r2SCAN+rVV10 predicts that a shorted capacitor of polar (Pca21) Hf0.5Zr0.5O2 (001) between RuAl(110) electrodes (8 cation planes thick, ordered alloy, CsCl-type RuAl strained to fit the film, abrupt single-domain model, polarization counted from cubic fluorite, with 1 O removed for each outermost cation at its top interface) (remark: not checked against measurements; such voltages were far off in lab checks, mostly with the wrong sign) has a top-minus-bottom electron barrier asymmetry at D = 0, expressed as a voltage of -0.74 V.
r2SCAN predicts that a Bi-for-Al substitution in Mo3Al in Pm-3n, #223 (remark: not checked against measurements) has a heat of solution of bismuth (references: bulk Bi and bulk Al) of 2.99 eV.
transition-state theory with Eckart tunneling on PW6B95-D3(BJ)//ωB97X-D3(BJ) gives the gas-phase ligand exchange SiH3F + BH3 → SiH4 + BH2F (remark: not checked against measurements) a log10(k∞/cm³ molecule⁻¹ s⁻¹) at 100 °C of -18.1, a log10(k∞/cm³ molecule⁻¹ s⁻¹) at 200 °C of -17.0, a log10(k∞/cm³ molecule⁻¹ s⁻¹) at 300 °C of -16.2 and a log10(k∞/cm³ molecule⁻¹ s⁻¹) at 400 °C of -15.6.
harmonic transition-state theory on RPBE//rev-vdW-DF2 gives the reaction CH₃OH* → CH₃* + OH* on Ru(101̄5) precovered with 1.8 PhEt per nm² (1.69 nm² cell, PhEt: ethylbenzene) (remark: only an estimate, as no saddle converged; the reactant is unbound in this method, so this means little) a log10 of the rate constant of the forward reaction in s⁻¹ at 200 °C of -0.6, a log10 of the rate constant of the forward reaction in s⁻¹ at 300 °C of 1.8 and a log10 of the rate constant of the forward reaction in s⁻¹ at 400 °C of 3.5.
DD-RSH-CAM predicts that a Mo(Ti) center in rhombohedral BTO (remark: a further charge may be stable) has a most positive stable charge state of 2 e.
HSE06 predicts that a C(N)-P(Si) pair in sinoite (disilicon dinitride oxide) (charge +1, spin 1/2, about C1 symmetry, nucleus: Si with 1 O at 1.62 Å, 2 N at 1.71 to 1.72 Å and 1 C at 1.83 Å, 1.83 Å from the atom with the most spin, mean of 2 alike) (remark: the isotropic part lacks core polarization) has a smallest-magnitude principal value of the ²⁹Si hyperfine tensor of 32.2 MHz, a middle principal silicon-29 HFC value by magnitude of 33.2 MHz and a largest-magnitude principal value of the ²⁹Si hyperfine tensor of 35.4 MHz.
r2SCAN+rVV10 gives a surface Zr atom (bonded to 6 O, and to O of the adsorbate; 1.5 Å below the adsorbate-free surface's top heavy atom; one of 2 alike) beside intact adsorbed Hf(OMe)4 on (1̄11)-oriented monoclinic ZrO₂ after surface hydroxylation (4.5 × 10¹⁴ OH/cm² in bridging sites) (areal coverage of 0.75 per square nanometer) (remark: a bond of the surface opens) a smallest bonded Zr–O distance of 2.07 Å, a maximum bond distance r_max(Zr–O) of 2.33 Å and a r(Zr_surf–O_ads) of 2.27 Å.
r2SCAN gives a Ga atom (with a share of the trapped electrons; neighbours O at 1.85 and 1.87 Å; H at 1.68 Å; nearest metal In at 2.62 Å; 1.59 Å from the defect) at an O vacancy with one H 2.7 Å away (charge -1; as H on metal; the missing O was bonded to 1 In, 1 Ga and 1 Zn; the metals nearest to the vacant site are In at 1.3 Å, Ga at 1.6 Å, Zn at 2.7 Å, In at 3.1 Å and Ga at 3.4 Å) in InGaZnO₄ (amorphous, quench rate = 270 K/ps) (remark: such values missed their lab check; a learned potential made the glass; metals trap two of the electrons, and in HSE06 such forms are almost never as stable as charge +1) a ⁷¹Ga quadrupolar coupling constant C_Q of 16.6 MHz and an asymmetry parameter of the nuclear quadrupole interaction of 0.87.